Calculated properties

Compound	Symmetry	Theory	Result
YMO (YMnO3)	P21/m	r²SCAN+U	4d orbital population per Y atom (occupied states) 1.2; DOS-weighted average of E − E_VBM over occupied Y 4d states -2.79 eV; 3d orbital population per Mn atom (occupied states) 4.9; DOS-weighted average of E − E_VBM over occupied Mn 3d states -2.92 eV; 2p orbital population per O atom (occupied states) 5.0; DOS-weighted average of E − E_VBM over occupied O 2p states -2.33 eV
La2Al3Ge4	Cmce	r²SCAN	5d orbital population per La atom (occupied states) 2.2; La 5d-band center vs. EF (occupied states) -3.30 eV; 4f orbital population per La atom (occupied states) 0.2; La 4f-band center vs. EF (occupied states) -1.86 eV; 3p orbital population per Al atom (occupied states) 1.8; Al 3p-band center vs. EF (occupied states) -4.74 eV
Rh2Ru2Ni	C2/c	r²SCAN	3d orbital population per Ni atom (occupied states) 8.7; Ni 3d-band center vs. EF (occupied states) -2.12 eV; 4d orbital population per Ru atom (occupied states) 7.2; Ru 4d-band center vs. EF (occupied states) -3.25 eV; 4d orbital population per Rh atom (occupied states) 8.2; Rh 4d-band center vs. EF (occupied states) -3.42 eV
BaGaAs2	C2/c	r²SCAN+rVV10	5p orbital population per Ba atom (occupied states) 6.0; DOS-weighted average of E − E_VBM over occupied Ba 5p states -13.49 eV; 4s orbital population per Ga atom (occupied states) 1.1; DOS-weighted average of E − E_VBM over occupied Ga 4s states -6.74 eV; 4p orbital population per Ga atom (occupied states) 1.9; 4s orbital population per As atom (occupied states) 1.6